barium platinum arsenide BaPt2As2 [I4/mmm, #139], neutral As monovacancy (VAs) (4-fold site), 30-atom cell by r2SCAN → average displacement of first-nearest-neighbor atoms away from the defect site 0.117 Å, maximum displacement of a host atom from its unrelaxed position 0.125 Å